DFT results

| formula | symmetry | case | expt. | functional | remark | result |
|---|---|---|---|---|---|---|
| La$_{4}$AsTe$_{3}$ | Cmmm | Br-for-Te substitution (Br$_{\mathrm{Te}}$) (site 2 of 2), substituted fraction x = 1/12 | - | r²SCAN | - | substitution energy E$_{sub}$ 0.46 eV |
| ordered Sn$_{0.4}$Ge$_{0.6}$Se$_{0.8}$Te$_{0.2}$ (010) | Cm | 8.2 Å slab | - | HISS+SOC | - | valence band maximum below the vacuum level 5.05 eV |
| Ni4Bi2Sb2AsP3 | P1 | - | - | MS-PBEl | - | computed electronic band gap 0.00 eV |
| ZrTa5Mo6 | C2/m | neutral Ta-on-Mo antisite (14-fold site), 24-atom cell | - | r²SCAN | doubtful: the result may have an error that comes from the set-up or the analysis | average nearest-neighbor outward relaxation at the defect site 0.011 angstrom |
| ordered Sc$_{0.75}$Ga$_{0.25}$N | P$\bar{4}$3m | - | - | HSE06 | - | density 3.950 g/cm3; mean NN distance 2.039 angstrom; avg. distance from Sc to its 4 NNs 2.095 angstrom; avg. distance from Ga to its 4 NNs 2.006 angstrom |
| BaSn$_{3}$ (0001) | P6$_{3}$/mmc | 5.4 Å slab | - | PBEsol | - | surface energy 0.50 J/m2 |
| Fe$_{3}$Al$_{2}$ (100) | Fdd2 | 4.3 Å slab | - | HSE06 | - | computed electronic band gap 0.00 eV |
| Pd$_{2}$Au$_{2}$Bi (100) | P4/mbm | 7.2 Å slab | - | r2SCAN+SOC | - | near-Fermi-level density of states (DOS, window half-width ≈ 0.2 eV) 0.430 states/eV per atom |
| MgZn2Al2 | I4/mmm | - | - | r²SCAN | - | a 3.879 angstrom; unit cell dimension c 11.64 angstrom; density 3.964 g/cm3; mean NN distance 2.589 angstrom; separation of the closest pair of atoms 2.387 angstrom |
| Zr$_{2}$VTe$_{6}$ | - | neutral missing Te atom (Va$_{\mathrm{Te}}$) (next to 3 Zr) in a sheet, supercell size: 27 atoms, reference: pure elements | - | r²SCAN | - | E$_{f}$ 1.65 eV |
| Li$_{4}$OBr$_{2}$ (100) | I4/mmm | 7.8 Å slab | - | r²SCAN | - | valence band maximum below the vacuum level 5.98 eV |
| Rb2RuCl5Br | I4mm | (100) surface, 10.6 Å film | - | HSEsol | - | net magnetization 0.22 μ_B/atom |
| Fe11Si5 | Pm-3m | Bi substituting for Fe (next to 8 Fe), 1 in 22 | - | r²SCAN | - | a 5.588 angstrom; mean dopant-site bond length (CN = 8) 2.489 angstrom; change in average atomic volume 2.833 % |
| Sc$_{4}$Pt$_{3}$Ag | R$\bar{3}$m | Ti-for-Sc substitution (Ti$_{\mathrm{Sc}}$) (8-fold site), substituted fraction x = 1/16 | - | r²SCAN | - | substitution energy E$_{sub}$ 0.88 eV |
| SrMg$_{4}$Ge$_{3}$ | P4/mmm | neutral missing Mg atom (V$_{\mathrm{Mg}}$), supercell size: 32 atoms, reference: pure elements | - | MACE-MPA-0 (machine-learned potential) | - | E$_{f}$ 0.98 eV |
| RhSb3Se4S4 | C2/m | - | - | r2SCAN+D3(BJ) | - | density 5.392 g/cm3; mean NN distance 2.526 angstrom; a 12.57 angstrom; lattice parameter b 7.373 angstrom; unit cell dimension c 7.389 angstrom; angle β between the conventional lattice vectors a and c 124.9 ° |
| ZrPdAg (11$\bar{2}$0) | P6$_{3}$/mmc | 9.4 Å slab | - | r2SCAN+D3(BJ)+SOC | - | E$_{vac}$ − E$_{F}$ 4.05 eV |
| Ta$_{4}$FeZn (101) | P4/mcc | 3.9 Å slab | - | HSE12 | - | near-Fermi-level density of states (DOS, window half-width ≈ 0.2 eV) 0.597 states/eV per atom |
| RhGeTe | Pbca | Bi substituting for Te, 1 in 8 | - | r²SCAN | - | a 6.364 angstrom; lattice parameter b 6.466 angstrom; unit cell dimension c 11.67 angstrom; mean dopant-site bond length (CN = 4) 2.764 angstrom; change in average atomic volume 0.732 % |
| K$_{4}$RhO$_{5}$ | I4 | Pd-for-Rh substitution (Pd$_{\mathrm{Rh}}$), substituted fraction x = 1/4 | - | HSE06 | - | computed largest eigenvalue gap in the neighborhood of the Fermi level 1.467 eV; computed HOMO-LUMO energy gap ΔE$_{HL}$ 1.467 eV; largest local spin magnetic moment μ$_{spin}$ 1.313 μ_B |
| CrRh | P4/mmm | Co-for-Rh substitution (Co$_{\mathrm{Rh}}$), substituted fraction x = 1/16 | - | HSE06 | - | near-Fermi-level density of states (DOS, window half-width ≈ 0.4 eV) 0.494 states/eV per atom |
| TiCuGeSi (100) | P4/nmm | 9.0 Å slab | - | LDA | - | E$_{vac}$ − E$_{F}$ 4.79 eV |
| RuAgCu$_{2}$ (11$\bar{2}$0) | P3m1 | 4.0 Å slab | - | r²SCAN | doubtful | surface energy 1.63 J/m2 |
| GaSb (gallium antimonide) | R$\bar{3}$m | (11$\bar{2}$0)-oriented surface, 8.7 Å slab | GaSb (F-43m): ionisation energy = 4.91 eV | LDA | - | valence band maximum below the vacuum level 4.68 eV |
| HgSnS (11$\bar{2}$0) | P3m1 | 7.9 Å slab | - | PBEsol | doubtful: the reference from which the result counts may be unsound | surface energy 0.23 J/m2 |
| ordered In$_{0.25}$Ga$_{0.25}$Al$_{0.5}$P | I$\bar{4}$ | neutral native In interstitial (In$_{\mathrm{i}}$), supercell of 32 atoms | - | r²SCAN | - | computed largest eigenvalue gap in the neighborhood of the Fermi level 0.496 eV; computed HOMO-LUMO energy gap ΔE$_{HL}$ 0.000 eV |
| InGa5Te4S2 | Cm | sheet, 3 layers | - | rVV10 | - | harmonic average of the effective mass of holes over crystal directions 1.267 m_0 |
| Li2SnF6 | P321 | - | - | r²SCAN | - | electron effective mass m* 0.77 m_0 |
| ordered Hf$_{0.5}$Zr$_{0.5}$SSe | C2/m | 2D sheet, 5L | - | rVV10 | - | harmonic average of the effective mass of holes over crystal directions 0.225 m_0 |
| ordered Fe$_{3}$Ge$_{0.5}$Si$_{0.5}$ | P4/mmm | neutral missing Ge atom (V$_{\mathrm{Ge}}$), supercell of 32 atoms | - | PBEsol | - | average nearest-neighbor outward relaxation at the defect site -0.050 angstrom; largest atomic shift in the host crystal 0.059 angstrom |
| Cu2CdGeTe4 | I-42m | Pb substituting for Cd, 1 in 5 | - | PET-OMat-S (machine-learned potential) | - | substitution energy E$_{sub}$ 0.71 eV |
| Bi$_{2}$SbGaTe$_{6}$ | Pm | - | - | r2SCAN+rVV10 | - | volume per atom 32.6 Å^3/atom |